Calculations on the scandium nickel carbide Sc$_{4}$Ni$_{2}$C$_{5}$ [Pmm2] with G0W0 from r2SCAN yield an excited-electron lifetime at 2 eV from one-shot GW of 6.1 fs, a G0W0 electron inelastic mean free path at 2 eV of 1.9 nm, a G0W0 electron inelastic mean free path at 5 eV of 0.4 nm, a τ$_{h}$ at 2 eV (G₀W₀) of 7.1 fs and a hot-hole inelastic mean free path λ$_{h}$ at 2 eV from one-shot GW of 0.9 nm. Calculations on RuIr$_{3}$ intermetallic [I4/mmm] with G0W0 from r2SCAN yield an excited-electron lifetime at 2 eV from one-shot GW of 4.0 fs, a G0W0 electron inelastic mean free path at 2 eV of 3.3 nm, a G0W0 electron inelastic mean free path at 5 eV of 2.2 nm, a τ$_{h}$ at 2 eV (G₀W₀) of 5.1 fs and a hot-hole inelastic mean free path λ$_{h}$ at 2 eV from one-shot GW of 3.3 nm. With G0W0 from r2SCAN, we obtain for the nickel palladium telluride NiPdTe [Pnma] an excited-electron lifetime at 2 eV from one-shot GW of 7.2 fs, a G0W0 electron inelastic mean free path at 2 eV of 3.8 nm, a G0W0 electron inelastic mean free path at 5 eV of 1.6 nm, a τ$_{h}$ at 2 eV (G₀W₀) of 3.8 fs and a hot-hole inelastic mean free path λ$_{h}$ at 2 eV from one-shot GW of 0.39 nm. With G0W0 from r2SCAN, we obtain for the lithium cobalt sulfide LiCo$_{2}$S$_{4}$ [Fd$\bar{3}$m] an excited-electron lifetime at 2 eV from one-shot GW of 3.7 fs, a G0W0 electron inelastic mean free path at 2 eV of 0.9 nm, a G0W0 electron inelastic mean free path at 5 eV of 3.09 nm, a τ$_{h}$ at 2 eV (G₀W₀) of 1.5 fs and a hot-hole inelastic mean free path λ$_{h}$ at 2 eV from one-shot GW of 0.4 nm. Calculations on WC-type ZrSe [P-6m2] with G0W0 from r2SCAN yield an excited-electron lifetime at 2 eV from one-shot GW of 9.5 fs, a G0W0 electron inelastic mean free path at 2 eV of 4.7 nm, a G0W0 electron inelastic mean free path at 5 eV of 0.9 nm, a τ$_{h}$ at 2 eV (G₀W₀) of 6.3 fs and a hot-hole inelastic mean free path λ$_{h}$ at 2 eV from one-shot GW of 2.8 nm. Calculations on Na$_{3}$Sr$_{3}$Zn intermetallic [Imm2] with G0W0 from r2SCAN yield an excited-electron lifetime at 2 eV from one-shot GW of 2.63 fs, a G0W0 electron inelastic mean free path at 2 eV of 0.8 nm, a G0W0 electron inelastic mean free path at 5 eV of 0.2 nm, a τ$_{h}$ at 2 eV (G₀W₀) of 1.7 fs and a hot-hole inelastic mean free path λ$_{h}$ at 2 eV from one-shot GW of 0.8 nm. Calculations on the hafnium niobium carbide Hf$_{3}$NbC$_{4}$ [R$\bar{3}$m] with G0W0 from r2SCAN yield an excited-electron lifetime at 2 eV from one-shot GW of 9.7 fs, a G0W0 electron inelastic mean free path at 2 eV of 5.3 nm, a G0W0 electron inelastic mean free path at 5 eV of 1.89 nm, a τ$_{h}$ at 2 eV (G₀W₀) of 15.5 fs and a hot-hole inelastic mean free path λ$_{h}$ at 2 eV from one-shot GW of 8.9 nm. Calculations on Y$_{3}$GeN$_{2}$ [P6$_{3}$/mmc] with G0W0 from r2SCAN yield an excited-electron lifetime at 2 eV from one-shot GW of 6.3 fs, a G0W0 electron inelastic mean free path at 2 eV of 2.7 nm, a G0W0 electron inelastic mean free path at 5 eV of 0.8 nm, a τ$_{h}$ at 2 eV (G₀W₀) of 9.7 fs and a hot-hole inelastic mean free path λ$_{h}$ at 2 eV from one-shot GW of 2.5 nm. Calculations on CoPd3 [Pm-3m] (start: r²SCAN) with G0W0 from r2SCAN yield an excited-electron lifetime at 2 eV from one-shot GW of 3.1 fs, a G0W0 electron inelastic mean free path at 2 eV of 3.5 nm, a τ$_{h}$ at 2 eV (G₀W₀) of 2.6 fs, a hot-hole inelastic mean free path λ$_{h}$ at 2 eV from one-shot GW of 0.8 nm, a G0W0 electron inelastic mean free path at 5 eV of 2.1 nm and a G₀W₀ majority-to-minority electron IMFP ratio λ↑/λ↓ at 2 eV of 5.3. With G0W0 from r2SCAN, we obtain for Y$_{2}$CoAl$_{8}$ intermetallic [P4/mmm] an excited-electron lifetime at 2 eV from one-shot GW of 11.3 fs, a G0W0 electron inelastic mean free path at 2 eV of 5.7 nm, a G0W0 electron inelastic mean free path at 5 eV of 1.4 nm, a τ$_{h}$ at 2 eV (G₀W₀) of 7.3 fs and a hot-hole inelastic mean free path λ$_{h}$ at 2 eV from one-shot GW of 2.1 nm. With G0W0 from r2SCAN, we obtain for Zr$_{3}$GeSi [Cmmm] an excited-electron lifetime at 2 eV from one-shot GW of 7.5 fs, a G0W0 electron inelastic mean free path at 2 eV of 3.0 nm, a G0W0 electron inelastic mean free path at 5 eV of 0.6 nm, a τ$_{h}$ at 2 eV (G₀W₀) of 4.7 fs and a hot-hole inelastic mean free path λ$_{h}$ at 2 eV from one-shot GW of 1.1 nm. Calculations on Pt3Al [P4/mbm] with G0W0 from r2SCAN yield an excited-electron lifetime at 2 eV from one-shot GW of 7.9 fs, a G0W0 electron inelastic mean free path at 2 eV of 5.0 nm, a G0W0 electron inelastic mean free path at 5 eV of 2.4 nm, a τ$_{h}$ at 2 eV (G₀W₀) of 4.9 fs and a hot-hole inelastic mean free path λ$_{h}$ at 2 eV from one-shot GW of 1.0 nm. With G0W0 from r2SCAN, we obtain for Mo$_{2}$SbS$_{2}$ [P2$_{1}$/m] an excited-electron lifetime at 2 eV from one-shot GW of 5.8 fs, a G0W0 electron inelastic mean free path at 2 eV of 1.2 nm, a G0W0 electron inelastic mean free path at 5 eV of 0.9 nm, a τ$_{h}$ at 2 eV (G₀W₀) of 7.0 fs and a hot-hole inelastic mean free path λ$_{h}$ at 2 eV from one-shot GW of 1.5 nm. Calculations on CaCu$_{4}$In intermetallic [F$\bar{4}$3m] with G0W0 from r2SCAN yield an excited-electron lifetime at 2 eV from one-shot GW of 19.0 fs, a G0W0 electron inelastic mean free path at 2 eV of 8.9 nm, a G0W0 electron inelastic mean free path at 5 eV of 1.93 nm, a τ$_{h}$ at 2 eV (G₀W₀) of 10.7 fs and a hot-hole inelastic mean free path λ$_{h}$ at 2 eV from one-shot GW of 1.3 nm. Calculations on Pt$_{2}$AsSe [P$\bar{6}$m2] with G0W0 from r2SCAN yield an excited-electron lifetime at 2 eV from one-shot GW of 6.8 fs, a G0W0 electron inelastic mean free path at 2 eV of 4.2 nm, a G0W0 electron inelastic mean free path at 5 eV of 1.5 nm, a τ$_{h}$ at 2 eV (G₀W₀) of 6.7 fs and a hot-hole inelastic mean free path λ$_{h}$ at 2 eV from one-shot GW of 3.0 nm. With G0W0 from r2SCAN, we obtain for YPdAg intermetallic [Pnma] (start: r²SCAN) an excited-electron lifetime at 2 eV from one-shot GW of 5.6 fs, a G0W0 electron inelastic mean free path at 2 eV of 1.4 nm, a τ$_{h}$ at 2 eV (G₀W₀) of 9.1 fs, a hot-hole inelastic mean free path λ$_{h}$ at 2 eV from one-shot GW of 2.3 nm and a G0W0 electron inelastic mean free path at 5 eV of 0.4 nm. With G0W0 from r2SCAN, we obtain for CsTl4Sb2 [R-3m] (start: r²SCAN) an excited-electron lifetime at 2 eV from one-shot GW of 6.3 fs, a G0W0 electron inelastic mean free path at 2 eV of 4.5 nm, a τ$_{h}$ at 2 eV (G₀W₀) of 3.5 fs, a hot-hole inelastic mean free path λ$_{h}$ at 2 eV from one-shot GW of 1.4 nm and a G0W0 electron inelastic mean free path at 5 eV of 1.14 nm. With G0W0 from r2SCAN, we obtain for CaNiGe2 [Cmcm] an excited-electron lifetime at 2 eV from one-shot GW of 7.4 fs, a G0W0 electron inelastic mean free path at 2 eV of 5.0 nm, a G0W0 electron inelastic mean free path at 5 eV of 1.1 nm, a τ$_{h}$ at 2 eV (G₀W₀) of 5.2 fs and a hot-hole inelastic mean free path λ$_{h}$ at 2 eV from one-shot GW of 0.7 nm. With G0W0 from r2SCAN, we obtain for the cobalt gallium germanide Co$_{2}$Ga$_{2}$Ge [P$\bar{3}$m1] an excited-electron lifetime at 2 eV from one-shot GW of 7.3 fs, a G0W0 electron inelastic mean free path at 2 eV of 3.9 nm, a G0W0 electron inelastic mean free path at 5 eV of 2.3 nm, a τ$_{h}$ at 2 eV (G₀W₀) of 2.4 fs and a hot-hole inelastic mean free path λ$_{h}$ at 2 eV from one-shot GW of 0.4 nm. Calculations on the yttrium aluminum telluride Y$_{5}$AlTe$_{4}$ [I4/m] with G0W0 from r2SCAN yield an excited-electron lifetime at 2 eV from one-shot GW of 5.1 fs, a G0W0 electron inelastic mean free path at 2 eV of 1.6 nm and a G0W0 electron inelastic mean free path at 5 eV of 0.57 nm. Calculations on A15 Mo3Sn [Pm-3n] with G0W0 from r2SCAN yield an excited-electron lifetime at 2 eV from one-shot GW of 7.2 fs, a G0W0 electron inelastic mean free path at 2 eV of 2.3 nm, a G0W0 electron inelastic mean free path at 5 eV of 0.88 nm, a τ$_{h}$ at 2 eV (G₀W₀) of 11.3 fs and a hot-hole inelastic mean free path λ$_{h}$ at 2 eV from one-shot GW of 3.0 nm. Calculations on Sc$_{3}$BSb [Pm$\bar{3}$m] with G0W0 from r2SCAN yield an excited-electron lifetime at 2 eV from one-shot GW of 3.81 fs, a G0W0 electron inelastic mean free path at 2 eV of 0.9 nm, a G0W0 electron inelastic mean free path at 5 eV of 0.3 nm, a τ$_{h}$ at 2 eV (G₀W₀) of 5.9 fs and a hot-hole inelastic mean free path λ$_{h}$ at 2 eV from one-shot GW of 2.1 nm. With G0W0 from r2SCAN, we obtain for B2 NiAl [Pm-3m] an excited-electron lifetime at 2 eV from one-shot GW of 9.0 fs, a G0W0 electron inelastic mean free path at 2 eV of 6.6 nm, a G0W0 electron inelastic mean free path at 5 eV of 3.4 nm, a τ$_{h}$ at 2 eV (G₀W₀) of 5.2 fs and a hot-hole inelastic mean free path λ$_{h}$ at 2 eV from one-shot GW of 0.9 nm. With G0W0 from r2SCAN, we obtain for Li$_{2}$SrBi$_{2}$ intermetallic [P4/nmm] an excited-electron lifetime at 2 eV from one-shot GW of 22.2 fs, a G0W0 electron inelastic mean free path at 2 eV of 11.3 nm, a G0W0 electron inelastic mean free path at 5 eV of 1.65 nm, a τ$_{h}$ at 2 eV (G₀W₀) of 2.2 fs and a hot-hole inelastic mean free path λ$_{h}$ at 2 eV from one-shot GW of 1.1 nm.